Calculated properties

With r2SCAN meta-GGA, we obtain for substitutional Al on the Y site (Al_{Y}) in cubic yttrium oxide (charge -1, C1 but nearly C2 symmetry, local vibrational mode: the only one found about its light atoms, mostly of atoms other than the defect's Al) (remark: may lie within the host's longitudinal optical band) a fractional contribution to the mode's kinetic energy from the larger contributor of 2 oxygen atoms 1.85 Å from the defect's aluminum of 0.17, a modal KE fraction (nearby O, higher value of 2) of 0.12, a fractional contribution of a nearby oxygen atom to the kinetic energy of the mode (lesser of 2 such contributions) of 0.12, a fraction of the mode's kinetic energy localized on the defect's Al atom of 0.09 and a KE(O)/KE(mode) for O at 1.85 Å from defect Al (lower ratio of 2 such atoms) of 0.05.

With r2SCAN meta-GGA, we obtain for a pair made of substitutional B on the Ga site and substitutional In on the Ga site (B_{Ga}–In_{Ga}) in gallium nitride (charge +1, C1 symmetry, local vibrational mode: the highest of 9) a fraction of the mode's kinetic energy localized on the defect's B atom of 0.66, a modal KE fraction (N neighbour, 1.51 Å from defect B) of 0.20, a modal KE fraction (N neighbour, 1.52 Å from defect B) of 0.09 and an angle of the mode eigenvector to the crystallographic c axis at the defect's boron atom of 88 deg.

Calculations on a vacancy of Ca next to interstitial F in CaF2 (Fm-3m) (charge -1, C3v symmetry, local vibrational mode: the only one, mainly a stretch of F-F) with r2SCAN meta-GGA (remark: the structure may be metastable in r2SCAN) yield a fraction of the mode's kinetic energy localized on the defect's F atom of 0.50, a fractional contribution to the kinetic energy of the mode from one fluorine atom located 1.41 Å from the defect fluorine of 0.50 and an angular deviation from ⟨111⟩ of the motion of the fluorine atom in the defect of 1 deg.

Calculations on Sb on Si's site next to interstitial O in zinc-blende SiGe (F-43m) (an ordered alloy, charge -1, Cs symmetry, local vibrational mode: the 8th highest of 8, in a phonon gap) with r2SCAN meta-GGA yield a fraction of the mode's kinetic energy localized on the defect's O atom of 0.56, a fraction of the mode's kinetic energy on a nearby Ge atom of 0.03 and an angular deviation from ⟨110⟩ of the motion of the oxygen atom in the defect of 9 deg.

Calculations on a pair made of antisite C on the Si sublattice and substitutional Ti on the Si site (C_{Si}–Ti_{Si}) in 4H-silicon carbide (4H polytype, charge -1, C1 symmetry, local vibrational mode: the 4th highest of 5, mostly of atoms other than the defect's C, in a phonon gap) with r2SCAN meta-GGA yield a fractional contribution to the mode kinetic energy from one C neighbor 1.70 Å from the defect's C of 0.03.

With r2SCAN meta-GGA, we obtain for a pair made of substitutional O on the P site and substitutional O on the P site (O_{P}–O_{P}) in indium phosphide (charge +2, C2v symmetry, local vibrational mode: the 5th highest of 6, shared by the defect's O and O, in a phonon gap) (remark: the structure may be metastable in r2SCAN) a KE(O)/KE(mode) for one of the defect's two O atoms of 0.41, a mode kinetic energy fraction on the second of the defect's two O atoms of 0.40, a fraction of the mode's kinetic energy on an In atom 2.22 Å from the defect's O (largest fraction among 4 such atoms) of 0.03, a fractional contribution to the mode's kinetic energy from the 2nd largest contributor of 4 indium atoms 2.22 Å from the defect's oxygen of 0.03, a mode kinetic energy fraction on In at 2.22 Å from the defect O atom (3rd highest value among 4 such neighbors) of 0.03 and a weight in the mode's kinetic energy distribution (KED) of a single In at 2.22 Å from the defect O, 4th highest of 4 such atoms of 0.03.

Calculations on substitutional Si on the Ge site (Si_{Ge}) in α-quartz germanium dioxide (charge 0, C2 symmetry, local vibrational mode: the 8th highest of 10, in a phonon gap) with r2SCAN meta-GGA yield a fractional contribution to the mode's kinetic energy from the larger contributor of 2 oxygen atoms 1.62 Å from the defect's silicon of 0.21, a KE(O)/KE(mode) for O at 1.62 Å from defect Si (lower ratio of 2 such atoms) of 0.21, a fraction of the mode's kinetic energy localized on the defect's Si atom of 0.19, a fractional contribution to the mode's kinetic energy from the larger contributor of 2 oxygen atoms 1.63 Å from the defect's silicon of 0.09, a KE(O)/KE(mode) for O at 1.63 Å from defect Si (lower ratio of 2 such atoms) of 0.09 and a modal KE fraction (nearby Ge, higher value of 2) of 0.03.

With r2SCAN meta-GGA, we obtain for C on O's site next to N on O's site in HfO2 (Pca21) (charge +3, at a 3-fold site of O, C1 symmetry, local vibrational mode: the highest of 2, shared by the defect's C and N) (remark: the structure may be metastable in r2SCAN) a fraction of the mode's kinetic energy localized on the defect's C atom of 0.56 and a fraction of the mode's kinetic energy localized on the defect's N atom of 0.43.

With r2SCAN meta-GGA, we obtain for a pair made of substitutional B on the Al site and substitutional Hf on the Al site (B_{Al}–Hf_{Al}) in aluminum nitride (charge +1, C1 symmetry, local vibrational mode: the highest of 2, mainly a stretch of N-B, in a phonon gap) a fraction of the mode's kinetic energy localized on the defect's B atom of 0.17, a modal KE fraction (N neighbour, 1.67 Å from defect B) of 0.15, a modal KE fraction (N neighbour, 1.64 Å from defect B) of 0.15, a modal KE fraction (N neighbour, 1.68 Å from defect B) of 0.04 and a modal KE fraction (N neighbour, 1.70 Å from defect B) of 0.03.

With r2SCAN meta-GGA, we obtain for a pair made of substitutional Si on the La site and H in an interstitial position (Si_{La}–H_{i}) in hexagonal lanthanum oxide (P-3m1) (charge 0, Cs symmetry, local vibrational mode: the 5th highest of 7) a fraction of the mode's kinetic energy on an O atom 1.65 Å from the defect's Si (largest fraction among 3 such atoms) of 0.27, a fractional contribution to the mode's kinetic energy from the 2nd largest contributor of 3 oxygen atoms 1.65 Å from the defect's silicon of 0.27, a fraction of the mode's kinetic energy localized on the defect's H atom of 0.21, a mode kinetic energy fraction on O at 1.65 Å from the defect Si atom (3rd highest value among 3 such neighbors) of 0.11, a modal KE fraction (O neighbour, 1.68 Å from defect Si) of 0.07 and a fraction of the mode's kinetic energy localized on the defect's Si atom of 0.05.

Calculations on a pair made of a S vacancy and H in an interstitial position (V_{S}–H_{i}) in zinc-blende ZnS (charge +1, C2v symmetry, local vibrational mode: the 2nd highest of 3, a bend or wag of H across its bonds to Zn and Zn) with r2SCAN meta-GGA yield a fraction of the mode's kinetic energy localized on the defect's H atom of 0.98 and an angular deviation from ⟨100⟩ of the motion of the hydrogen atom in the defect of 0 deg.